Simulation summary

We ran RPBE//rev-vdW-DF2 on CH3CH(CH3)OH on Cp-precovered Ru(0001) (1.9 Cp/nm²) (1.59 nm² of surface per periodic cell) (remark: the same calculation in rev-vdW-DF2 missed its lab check on clean surfaces) and found that its adsorption energy (negative if bound) is 0.28 eV.